Simulation summary

Compound; Symmetry; System; Functional; Remark; Result
orthorhombic Cd1 N2 Si1; No. 33; C(N) (site 2 of 2), 1 out of 16; r2SCAN+rVV10; -; "net magnetic moment of the simulation cell (spin only) 1 μ_B; maximum atom-resolved spin moment 0.366 μ_B"
tetragonal Co2 Fe3(0 0 1); No. 139; 14.1 Å thin film; DFT-r2SCAN; -; "average DOS within approximately ±0.2 eV of the Fermi level 0.682 states/eV per atom; electron spin polarization in an energy window around E_F -56.92 %; maximum atom-resolved spin moment 3.174 μ_B"
orthorhombic Nb1 Pt1 Si1(0 1 0); No. 62; 9.5 Å thin film; r2SCAN+SOC; -; average DOS within approximately ±0.2 eV of the Fermi level 0.653 states/eV per atom
SnSi6CGe6; Cm; As substituting for Ge (site 6 of 6), 1 in 18; DFT-PBEsol; -; average DOS within approximately ±0.4 eV of the Fermi level 0.084 states/eV per atom
orthorhombic Cu1 Si4 Zr2; No. 63; -; DFT-HSE06; -; calculated energy gap 0.0 eV
orthorhombic ordered In0.5Ga0.5; No. 65; -; DFT-r2SCAN; -; "average DOS within approximately ±0.4 eV of the Fermi level 0.400 states/eV per atom; mixing energy relative to In and Ga in the I4/mmm structure 39.39 meV per atom"
monoclinic Ge1 Hf3 O8; No. 10; Va(Hf)^0 (site 2 of 2), 24-atom supercell; DFT-r2SCAN; -; "average outward displacement of the defect's nearest neighbors 0.174 angstrom; largest displacement of a host atom 0.477 angstrom"
triclinic Mg2 Pb4 S3 Se3; No. 1; Cl(S) (site 2 of 3), 1 out of 6; DFT-r2SCAN; -; substitution energy 0.1 eV
orthorhombic Co2 Mo1 Si3 Ti3; No. 38; Mn(Ti) (site 2 of 2), 1 out of 12; DFT-r2SCAN; doubtful; net magnetic moment of the simulation cell (spin only) 2.518 μ_B
trigonal Ir2 Ni1 Sc3; No. 164; -; DFT-r2SCAN; -; "lattice parameter a 4.522 angstrom; lattice parameter c 11.05 angstrom"
tetragonal Cr1 Ta3 W4; No. 123; Mo(Cr), 1 out of 4; rSCAN; doubtful: it includes the strain energy of another functional's geometry; substitution energy -0.7 eV
rhombohedral Bi1 Mg1 O3; No. 148; -; DFT-r2SCAN; -; electron effective mass 0.68 m₀
monoclinic Hf2 S10 Ti2 Zr1; No. 12; two-dimensional structure, 1 ML; rev-vdW-DF2; doubtful; electron effective mass 0.51 m₀
hexagonal Co1 In1 Sc3; No. 194; Rh(Co), 1 out of 6; DFT-r2SCAN; -; "lattice parameter a 6.916 angstrom; lattice parameter c 5.115 angstrom; average nearest-neighbor distance at the 8-coordinate dopant site 2.569 angstrom; relative variation of the volume per atom 1.243 %"
tetragonal Cu1 Ni1 Ru2; No. 123; Li(Cu), 1 out of 9; SevenNet-0 (machine-learned potential); -; substitution energy -0.1 eV
rhombohedral C3 Mo1 Nb1 Ta2; No. 160; Zr(Ta) (3-fold site), 1 out of 8; DFT-HSE06; -; average DOS within approximately ±0.4 eV of the Fermi level 0.320 states/eV per atom
TaIrZn2; F-43m; -; HISS; -; calculated energy gap 0.5 eV
orthorhombic P1 Rb1 S3; No. 71; Sn(P), 1 out of 8; MACE-MPA-0 (machine-learned potential); -; substitution energy 0.6 eV
Cr8Co; I4/mmm; -; MEAM (force field); -; lowest optical phonon frequency at Γ (imaginary shown as negative) 86.95 cm^-1
CaPtIn5; P4/mmm; Fe substituting for Pt, 1 in 4; DFT-r2SCAN; -; "lattice parameter a 4.693 angstrom; lattice parameter c 7.527 angstrom; average nearest-neighbor distance at the 8-coordinate dopant site 2.757 angstrom; relative variation of the volume per atom -0.276 %"
Zr4Co; Ibam; -; PET-OMat-S (machine-learned potential); without LO-TO splitting; highest optical phonon frequency at Γ 213 cm^-1
orthorhombic N2 Ru1; No. 58; Mo(Ru), 1 out of 8; DFT-r2SCAN; -; average DOS within approximately ±0.4 eV of the Fermi level 0.359 states/eV per atom
HfTaSe4; P-3m1; neutral Ta-on-Hf antisite, 36-atom cell, from the pure elements; HSE06+D3(BJ); doubtful: it includes the strain energy of another functional's geometry; E_f 2.3 eV
monoclinic Ag1 S2 Y1; No. 12; -; DFT-PBEsol; -; bulk modulus 58 GPa
monoclinic Mg1 N4 Sc2 Ta1; No. 10; W(Ta), 1 out of 4; DFT-r2SCAN; -; "lattice parameter a 5.382 angstrom; lattice parameter b 3.114 angstrom; lattice parameter c 5.407 angstrom; average nearest-neighbor distance at the 6-coordinate dopant site 2.161 angstrom; relative variation of the volume per atom -0.592 %"
rhombohedral Ca4 Mg1 Te5; No. 166; -; PET-MAD-S 1.6 (machine-learned potential); -; volume per atom 31 Å³/atom
Ni2 Pd1 Zn3; -; thin (110)-oriented layer, approx. thickness 8 Å, Pt instead of the outermost Ni; DFT-PBEsol; -; work function φ 4.8 eV
hexagonal Ba1 In9 Ir2; No. 191; -; DFT-HSE06; -; average DOS within approximately ±0.4 eV of the Fermi level 0.173 states/eV per atom
tetragonal Au4 Ca2 Ga3 Sn1; No. 115; Sn(Ga)^0 (4-fold site), 30-atom supercell; AM05; -; average DOS within approximately ±0.4 eV of the Fermi level 0.395 states/eV per atom
Hf2WTiO8; C2; S substituting for O (next to 2 Hf and 1 W), 1 in 24; DFT-r2SCAN; doubtful: the cells may differ in a second way, such as a distortion that only some of them made, so their differences needn't come from the stated change; "average DOS within approximately ±0.4 eV of the Fermi level 0.243 states/eV per atom; electron spin polarization in an energy window around E_F 75.65 %; maximum atom-resolved spin moment 1.092 μ_B"
tetragonal Cu2 Ge1 La1 Si1; No. 107; Va(Si)^0, 25-atom supercell, elemental reference states; PET-MAD-S 1.6 (machine-learned potential); -; E_f 2.0 eV
orthorhombic O3 Sr1 W1; No. 74; -; PET-OMat-S (machine-learned potential); -; volume per atom 14 Å³/atom